First-principles data

According to RPBE//rev-vdW-DF2, CCHCHCCCO* on Ir(211) (remark: the same calculation in rev-vdW-DF2 missed its lab check) has an E_f [CH4(g)/H2O(g)/H2(g) reference] of 9.03 eV.

According to r²SCAN+rVV10//rev-vdW-DF2, CHCHCHCHC adsorbed on Ru(0001) (remark: the same calculation in rev-vdW-DF2 missed its lab check) has a formation energy ΔE_f with respect to gaseous CH4 and H2 of 3.99 eV.

According to HSE06 (relaxed in HSE06), oxygen interstitial (O_i) in low-density amorphous InGaZnO4, density 4.75 g/cc (at a site where it rests at charge 0 as a peroxide ion, with O bonded to Ga at 1.86 Å, and O bonded to Zn at 1.97 Å, In at 2.14 Å, Fermi level at the conduction band minimum, against ½O2) (remark: a learned potential made the glass; not checked against measurements, and a related check on crystals missed; one site in one model) has an E_f (q = 0) of 0.87 eV, an E_f (q = -1) of 0.27 eV and an E_f (q = -2) of -1.04 eV.

According to RPBE//rev-vdW-DF2, RhH* on Rh(111) (remark: the same calculation in rev-vdW-DF2 missed its lab check) has a formation energy relative to Rh(s) and H2(g) of 0.90 eV.